r2SCAN gives orthorhombic CeMnFeB6 in Pbam a V/N of 9.4 Å³ per atom. r2SCAN gives the rhombohedral NaNbN2 (10-17) surface in R-3m a surface formation energy of 0.92 J/m^2. PBE0 gives rhombohedral Sr5Ca2Hf7(BO3)14 in R-3 a calculated Eg^SOC of 7.82 eV, a crystallographic density Dx of 5.15 g/cm^3 and an energy relative to competing phases of 1 meV/atom. r2SCAN+rVV10 predicts that Rb2PaTiTe6 in Fm-3m has a crystallographic density Dx of 5.57 g/cm^3, an energy relative to competing phases of 98 meV/atom, a cohesive energy per atom of 3.77 eV per atom and a N(EF) of 0.34 per eV per atom.